r²SCAN run on Rh in Fm-3m, In migration by the vacancy mechanism, path: the lowest for long-range travel, on Rh's site, paired with a vacancy of Rh (remark: the same calculation in PBEsol missed its lab check) finished: migration volume (positive if pressure raises the barrier) = 2.9 Å³, slope of the migration barrier with tensile biaxial strain in the (111) plane (minimum over orientations) = -97 meV/%, slope of the migration barrier with tensile biaxial strain in the (111) plane (maximum over orientations) = -54 meV/%, slope of the migration barrier with tensile strain under uniaxial stress along [100] (minimum over orientations) = -136 meV/%, slope of the migration barrier with tensile strain under uniaxial stress along [100] (maximum over orientations) = 54 meV/%
LAK on r²SCAN geometries run on InGaZnO4 (amorphous, quench rate = 3 K/ps), O atom (neighbours In at 2.10 Å (which has 5 O), In at 2.14 Å (6 O), In at 2.15 Å (6 O); 2.76 Å from the defect) at an O vacancy holding one H (charge +1; as H on metal; the missing O was bonded to 2 In and 1 Ga; nearest metals Ga at 1.9 Å, In at 2.0 Å, In at 2.4 Å, Ga at 3.3 Å and Zn at 3.4 Å) (remark: such values missed their lab check; a learned potential made the glass) finished: quadrupole coupling C_Q of ¹⁷O = 3.40 MHz, field-gradient asymmetry η = 0.53
scalar-relativistic LDA run on He–Ga pair (neutral atoms, isolated), classical trajectories on the repulsive branch of the lowest potential curve found, at the stated c.m. energy (remark: not checked against measurements) finished: momentum-transfer cross section (at 100 eV) = 1.29 Å², momentum-transfer cross section (at 300 eV) = 0.608 Å², momentum-transfer cross section (at 1000 eV) = 0.234 Å², momentum-transfer cross section (at 3000 eV) = 0.0851 Å²
r²SCAN on r²SCAN+rVV10 geometries run on bare monoclinic ZrO2(-111), intact adsorbed Hf(NMe2)4, coverage 0.75 per nm² finished: shift of the vacuum level by the adsorbate (relative to the adsorbate-free surface) = -0.43 eV
r²SCAN run on β-silicon nitride, gold on the silicon site finished: distance from the Au atom to its nearest neighbour, N (charge -2) = 2.03 Å, displacement of the Au atom from the lattice site (charge -2) = 0.32 Å, distance from the Au atom to its nearest neighbour, N (charge -3) = 2.03 Å, displacement of the Au atom from the lattice site (charge -3) = 0.63 Å
r²SCAN ΔSCF on r²SCAN+rVV10 geometries run on dried a-SiO2 with strained, exposed Si atoms and 1.4 free OH groups per nm², C atom (bonded to 2 O and C) of intact adsorbed EtCOOH, at a coverage of 0.69/nm² (remark: not checked against measurements; one small patch, and a learned potential made the glass; the surface is metastable, as it has a lower form; at best metastable, as a reacted form is lower; less sure, as electrons probably drifted into a level that the hole pulls down) finished: core-level C 1s binding-energy shift (relative to C bonded to 2 O and C in gaseous EtCOOH) = 0.87 eV, final-state (screening) part of the C 1s shift (relative to C bonded to 2 O and C in gaseous EtCOOH) = -1.32 eV
CCSD(T)//ωB97X-D3(BJ) run on gas-phase Te(CF3)Cl fragmenting into Te(CF3) and atomic chlorine (remark: not checked against measurements) finished: bond dissociation energy at 0 K = 2.52 eV
HSE06 on r²SCAN geometries run on In-Ga-O in the amorphous phase (In:Ga at. ratio 1:5), In atom (bonded to 5 O at 2.05 to 2.32 Å), pristine structure from quench run 1 (remark: such values missed their lab check, which had only other elements; a learned potential made the glass) finished: quadrupole coupling C_Q of ¹¹⁵In = -307 MHz